Simulation summary

Q: What does r2SCAN+rVV10 give for TlSnF3 in Cc?
A: The formation energy per atom is -2.3 eV/atom.

Q: What does r²SCAN give for AuO in P42/mmc?
A: The formation energy per atom is 0.1 eV/atom.

Q: What does GGA-PBEsol give for Y2ReTc3 in P63/mmc?
A: The formation energy per atom is -0.1 eV/atom.

Q: What does r²SCAN give for LiCa3C4 in Immm?
A: The formation energy per atom is -0.1 eV/atom.

Q: What does r2SCAN+U give for Li3NbO4 in P2/c (no spin)?
A: The formation energy per atom is -2.7 eV/atom.

Task: estimate the r2SCAN+rVV10 result for La2Ni2I in P-6m2.
Answer: formation energy per atom -0.8 eV/atom

Task: estimate the GGA-PBEsol result for KYPt2Sb2 in P63/mmc.
Answer: formation energy per atom -0.8 eV/atom

Task: estimate the rev-vdW-DF2 result for WO2I2 in I4/mmm.
Answer: formation energy per atom -1.3 eV/atom

Q: What does GGA-PBEsol give for Na2ZnSiS4 in Pc?
A: The formation energy per atom is -1.0 eV/atom.

Q: What does r2SCAN+rVV10 give for Cs2Se3 in Imm2?
A: The formation energy per atom is -1.0 eV/atom.

Q: What does r²SCAN give for NpRh3 in Pm-3m?
A: The formation energy per atom is -0.6 eV/atom.

Q: What does r²SCAN give for ScSn2 in I41/amd?
A: The formation energy per atom is -0.5 eV/atom.

Task: estimate the r2SCAN+rVV10 result for BaGa2Te4 in C222.
Answer: formation energy per atom -0.8 eV/atom

Task: estimate the r²SCAN result for Li2CaCd in Fm-3m.
Answer: formation energy per atom -0.2 eV/atom

Task: estimate the r²SCAN result for NaRh2P2 in I4/mmm.
Answer: formation energy per atom -0.8 eV/atom

Task: estimate the r²SCAN result for HgTl3 in Pm-3m.
Answer: formation energy per atom 0.0 eV/atom